HSE06 hybrid DFT predicts that a missing oxygen atom near the interface of o-HfO₂(100) on a-Al₂O₃ (distance into orthorhombic HfO₂ from interface 2: 5.8 Å, site with 3 Hf bonds) (remark: one site in one model; a metastable level; this method missed its lab check) has a Franck–Condon level for the 0 → -1 charge change, measured up from the VBM of orthorhombic HfO₂ of 6.23 eV, an E_rel (q: 0 → -1, after the vertical transition) of 0.79 eV, a Franck–Condon level for the -1 → 0 charge change, measured up from the VBM of orthorhombic HfO₂ of 4.50 eV, an E_rel (q: -1 → 0, after the vertical transition) of 0.94 eV and a ΔQ between the relaxed geometries of charge states 0 and -1 of 3.2 amu^½ Å.